DFT results

compound & space group & theory & cell volume per atom [A^3/atom] \\
\hline
BaHfSe$_3$ & #61 & r2SCAN meta-GGA & 29.0 \\
TiWO$_5$ & #2 & HSE06 hybrid DFT & 11.2 \\